Calculated properties

AlMoNbTi (No. 99)
functional: PBEsol
bulk modulus: 163 GPa

GaAuZr (No. 186)
functional: r2SCAN
volume: 18.6 Å³ per atom

Ba2H3Br (No. 164), [11-20], [1-100] shear strain component = +3%
functional: G0W0+BSE
refractive index at 589 nm with excitons: 2.171

Zn2CaCs2Se3S (No. 8)
functional: HSE06
remark: without LO-TO splitting
highest zone-center phonon frequency: 252 cm⁻¹